Compound & Theory & Result \\
\hline
Fd-3m YIr2(110) on Pnma GeS(001) & r2SCAN+rVV10 & shortest distance across 2.27 Å; interface dipole 0.190 eV \\
P-6m2 WC (11-20)/R-3m CdCl$_{2}$ (0001) & r2SCAN+rVV10 & shortest distance across 2.57 Å; interface dipole 0.379 eV \\
P4$_{2}$/mnm IrO$_{2}$ (100)/Fd-3m MgAl$_{2}$O$_{4}$ (110) & r2SCAN+rVV10 & shortest distance across 1.86 Å; interface dipole 0.797 eV \\
P-6m2 WN (0001)/P-3m1 CaMg$_{2}$Sb$_{2}$ (0001), fit 2 & r2SCAN+rVV10 & shortest distance across 2.75 Å; interface dipole 2.39 eV \\
P-6m2 LiPd (10-10)/Pm-3m KMgH$_{3}$ (110) & r2SCAN+rVV10 & shortest distance across 1.74 Å; interface dipole 1.32 eV \\
Fm-3m ZrB$_{12}$ (100)/Pnma GeS (001), fit 3 & r2SCAN+rVV10 & shortest distance across 1.91 Å; interface dipole -0.517 eV \\
Fm-3m HfN (100)/F-43m CdTe (110) & r2SCAN+rVV10 & shortest distance across 2.89 Å; interface dipole -2.68 eV \\
Fm-3m Rh (111)/P4$_{2}$/mnm MgTa$_{2}$O$_{6}$ (101) & r2SCAN+rVV10 & shortest distance across 2.05 Å; interface dipole 0.759 eV \\
Pm-3m LuMg (110)/Pnma NaMgF$_{3}$ (010) & r2SCAN+rVV10 & shortest distance across 2.18 Å; interface dipole 1.75 eV \\
P-3m1 Ge$_{2}$Sb$_{2}$Te$_{5}$ (0001)/Fd-3m Si (111), fit 3 & r2SCAN+rVV10 & shortest distance across 2.63 Å \\
Pm-3m HoRh (111)/C2/m Sc$_{2}$Si$_{2}$O$_{7}$ (010) & r2SCAN+rVV10 & shortest distance across 2.21 Å; interface dipole 0.945 eV \\
P-62m TaN (10-10)/Fm-3m Cu (100), fit 4 & r2SCAN+rVV10 & shortest distance across 1.99 Å \\
R-3m Bi (0001)/P6$_{3}$/mmc BN (0001) & r2SCAN+rVV10 & shortest distance across 3.60 Å; interface dipole 0.320 eV \\
Im-3m K (110)/Immm RbO (011) & r2SCAN+rVV10 & shortest distance across 2.62 Å; interface dipole 1.39 eV \\
C2/m TaSb2(20-1) on P63/mmc BN(0001) & r2SCAN+rVV10 & shortest distance across 3.64 Å; interface dipole 0.394 eV \\
Cmcm TiSi$_{2}$ (010)/P-3m1 Ge$_{2}$As$_{2}$Te$_{5}$ (0001), fit 2 & r2SCAN+rVV10 & shortest distance across 2.69 Å; interface dipole -0.0385 eV \\
P3$_{1}$21 IrGe$_{4}$ (0001)/Immm CsS (010) & r2SCAN+rVV10 & shortest distance across 2.31 Å \\
Pm-3m PrCd (100)/Fm-3m KF (100) & r2SCAN+rVV10 & shortest distance across 2.62 Å; interface dipole 3.31 eV \\
Fm-3m Pb (111)/P-3m1 SrMg$_{2}$Sb$_{2}$ (0001) & r2SCAN+rVV10 & shortest distance across 3.01 Å; interface dipole 0.178 eV \\
Pm-3m SrTiO$_{3}$ (100)/P-43m Cu$_{3}$NbSe$_{4}$ (100) & r2SCAN+rVV10 & shortest distance across 1.84 Å \\
Pm-3m YZn(100) on R-3c LaAlO3(01-12) & r2SCAN+rVV10 & shortest distance across 2.11 Å \\
Fm-3m TiN (100)/Fd-3m Si (110), fit 3 & r2SCAN+rVV10 & shortest distance across 1.84 Å; interface dipole -2.32 eV \\
P6$_{3}$/mmc Mg (0001)/P-6m2 WN (10-12), fit 4 & r2SCAN+rVV10 & shortest distance across 2.49 Å; contact potential -0.461 eV \\
I4/mmm Y$_{2}$BiO$_{2}$ (101)/P6$_{3}$/m Ti$_{3}$Se$_{4}$ (10-10) & r2SCAN+rVV10 & shortest distance across 1.93 Å; contact potential -0.951 eV \\
P6$_{4}$22 TaSi$_{2}$ (10-10)/Pnma YF$_{3}$ (111) & r2SCAN+rVV10 & shortest distance across 2.10 Å; interface dipole 0.227 eV \\
Pbam Ru$_{5}$Si$_{3}$ (010)/Fd-3m Si (110) & r2SCAN+rVV10 & shortest distance across 2.32 Å; interface dipole -0.568 eV \\
P4/mmm TiAlN$_{2}$ (001) [rock salt (100)]/Fm-3m PbF$_{2}$ (111) & r2SCAN+rVV10 & shortest distance across 1.71 Å; interface dipole -0.591 eV \\
Cmc21 Si2N2O(110) on P3221 SiO2(10-10) & r2SCAN+rVV10 & shortest distance across 1.62 Å \\
P6$_{3}$/mmc Tm (0001)/P4$_{2}$/mnm ZnF$_{2}$ (100) & r2SCAN+rVV10 & shortest distance across 2.14 Å; interface dipole -1.43 eV \\
P4$_{2}$/mnm RuO$_{2}$ (100)/Fm-3m Co$_{2}$MnSi (110) & r2SCAN+rVV10 & shortest distance across 1.71 Å; contact potential 0.985 eV \\
F-43m TmNiSb (110)/R3c BiAlO$_{3}$ (11-20) & r2SCAN+rVV10 & shortest distance across 2.08 Å \\
I4$_{1}$md NbP (101)/I-4 ZnIn$_{2}$Se$_{4}$ (100) & r2SCAN+rVV10 & shortest distance across 2.55 Å; interface dipole -1.12 eV \\